Cs2NaCrF6 (space group R-3m) | r²SCAN+U (remark: the magnetic order is undecided) | magnetic moment 0.30 μB/atom
orthorhombic SnAs2S (space group Pmn2_1, No. 31) | DD-r²SCANH with spin-orbit coupling | excess of the least direct gap over the band gap by DD-r2SCANH 0.16 eV
Y2Mn3Cu (space group P63/mmc) | r²SCAN+rVV10 | formation energy -0.08 eV/atom
orthorhombic Ta-Rh-Ir-Sn compound Ta3Rh2IrSn3 (space group Imm2, No. 44), start: r²SCAN | GW (G0W0@r²SCAN) | calculated band gap 1.35 eV
Ni5SnSi4 (space group Cmc21) | DFT (r2SCAN) | density 6.61 g/cm³ | energy above competing phases 90 meV/atom | cohesive energy 4.87 eV/atom | states at Fermi level 0.27 per eV per atom
monoclinic LiOH·H2O (space group C2/m, No. 12) | optB86b-vdW | calculated least direct gap 4.18 eV
K6AsI3 (space group P-3m1) | DFT (PBE) | formation energy -0.98 eV/atom
tetragonal indium tin iodide InSn2I5 (space group I4/mcm, No. 140) | r²SCAN+rVV10 | volume 36.6 Å³/atom
α-VIr (space group Cmmm, No. 65) | DFT (PBE) | bulk modulus 274 GPa
rhombohedral In2GeP2 (space group R3m, No. 160) | hybrid DFT (HSE06) | calculated least direct gap 0.72 eV
Li2Mn(OH)6 (space group P31c) | DFT (r2SCAN) (remark: the magnetic order is undecided) | largest atomic moment 2.56 μB | magnetisation 0.33 T
hexagonal strontium beryllium oxide SrBe3O4 (space group P-62c, No. 190) | GW (G0W0@r²SCAN) | calculated band gap 6.78 eV